{"formula": "OSe₂Y₂", "sg": "Pnma, No. 62", "xc": "MACE-MPA-0+D3(BJ) (machine-learned potential)", "remark": "without LO-TO splitting", "highest-frequency Γ mode without LO–TO splitting [cm⁻¹]": 471}
{"formula": "SeTeW", "sg": "R3m, No. 160", "xc": "PBE+D3(BJ)", "remark": "without LO-TO splitting", "highest-frequency Γ mode without LO–TO splitting [cm⁻¹]": 278}
{"formula": "In3GaN4", "sg": "Pm", "xc": "CHGNet 0.3.0 (machine-learned potential)", "remark": "without LO-TO splitting", "highest-frequency Γ mode without LO–TO splitting [cm⁻¹]": 507}
{"formula": "half-Heusler BiCoHf", "xc": "MACE-MPA-0 (machine-learned potential)", "remark": "without LO-TO splitting", "highest-frequency Γ mode without LO–TO splitting [cm⁻¹]": 219}